First-principles data

| Crystal | Symmetry | System | Functional | Remark | Result |
|---|---|---|---|---|---|
| NaZnPO4 (sodium zinc phosphate) | P2_1/c | Al substituting for Zn | DD-RSH-CAM | - | charge-state transition level (-/+) referenced to the VBM 8.03 eV; charge-state transition level (-/+) under the CBM 0.98 eV |
| Ag2ZnSnS4 (silver zinc tin sulfide) | I-4 | Mn substituting for Sn | DFT-HSE06 | - | charge-state transition level (-/0) referenced to the VBM 0.53 eV; charge-state transition level (-/0) under the CBM 1.10 eV; charge-state transition level (2-/-) referenced to the VBM 1.04 eV; charge-state transition level (2-/-) under the CBM 0.59 eV |
| Ca2Al2Sn2O9 | Pbcn | Cr on Sn's site | r2SCAN with HSE06 band edges | - | emission FWHM at 300 K for hole capture in charge state -1 0.67 eV |
| Bi3ScSe6 | P2_1/m | (001) surface, Se termination above Se, Bi and Bi | r2SCAN+rVV10 | - | surface energy 0.39 J/m2 |
| EuIn2P2 | P6_3/mmc | (10-10) surface, In (out of InP) termination above P (out of InP) and Eu | r2SCAN+rVV10 | - | WF 3.34 eV |
| Mn3O(PO4)3 | P2_1/m | (100) surface, O termination above MnO2 | DFT-r2SCAN | - | directionally averaged tensile surface stress 0.8 N/m |
| alpha-alumina | R-3c | Zn–Ge defect pair (Zn_Al–Ge_Al) | DFT-HSE06 | some electrons of Ge_Al–Zn_Al(-4) may be the host's own; Ge_Al–Zn_Al(-4) may not be converged | metastable charge-state transition level (4-/3-) referenced to the VBM 8.07 eV; metastable charge-state transition level (4-/3-) under the CBM 0.04 eV |
| ZnFeSnO4 | Imma | - | DFT-r2SCAN | - | average volume per atom 11.7 Å³/atom |
| Ag2BeSiS4 | I-4 | (110) surface, ending in half a plane of AgBe over S, from the bulk band edges | DFT-HSE06 | - | valence band maximum below the vacuum level 6.47 eV |
| half-Heusler ScNiBi | F-43m | (100) surface, ending in half a plane of Ni over ScBi, from the bulk band edges | DFT-HSE06 | - | valence band maximum below the vacuum level 3.65 eV |
| AlN0.933As0.067 | P6_3mc | chemically disordered alloy | DFT-r2SCAN | - | average volume per atom 11.0 Å³/atom |
| Ca5Ge3O11 | P-1 | native Ca interstitial, under the most favorable growth conditions for the defect | r2SCAN with HSE06 band edges | further charges may be stable | ΔEf(q = +2) with the Fermi energy at the VBM -2.45 eV; ΔEf(q = +1) with the Fermi energy at the VBM 1.81 eV; ΔEf(q = 0) with the Fermi energy at the VBM 4.85 eV |